According to r2SCAN ΔSCF on r2SCAN+rVV10 geometries, an O atom (in C5H10O2; bonded to C, and to Si of the surface) of reacted tBuCOOH (turned into C6H13O2 (with CH3 from the slab, on Si)) on a-SiO₂ with 2.1 OSiMe3/nm² and 2.1 OH/nm² (adsorbed at a surface density of 0.69 × 10¹⁴ per cm²) (remark: its lab check passed, but had no case like this; one small patch, and a learned potential made the glass; the surface is metastable, as it has a lower form; other products may be lower) has an O 1s core-level binding energy (CLBE, from the surface's pre-adsorption vacuum level, aligned to one measured peak) of 536.35 eV, an O 1s core-level shift with respect to the substrate line of -1.23 eV, an initial-state part of BE(O 1s) − BE(substrate O 1s) of -1.09 eV and an O 1s final-state shift vs. the substrate line of -0.14 eV.
At the PBEsol ΔSCF on r2SCAN+rVV10 geometries level, an O atom (bonded to N, and to 2 Hf of the surface) of intact adsorbed N2O on bare monoclinic HfO2(001) (coverage 0.95 per nm²) (remark: its lab check passed, but had no case like this; the surface is metastable, as it has a lower form) shows an O 1s core-level binding energy (CLBE, from the surface's pre-adsorption vacuum level, aligned to one measured peak) of 538.17 eV and an O 1s core-level shift with respect to the substrate line of 1.98 eV.
According to PBEsol ΔSCF on r2SCAN+rVV10 geometries, a surface O atom (bonded to H and Al, and to Nb of the adsorbate; donating 2 H bonds to O; 0.2 Å above the adsorbate-free surface's top heavy atom) beside intact adsorbed Nb(OEt)5 on hydroxylated α-Al₂O₃(0001) surface with 15.3 bridging OH groups per nm² (adsorbed at a surface density of 0.73 × 10¹⁴ per cm²) (remark: its lab check passed, but had no case like this) has an O 1s core-level binding energy (CLBE, from the surface's pre-adsorption vacuum level, aligned to one measured peak) of 535.91 eV and an O 1s core-level shift with respect to the substrate line of 1.57 eV.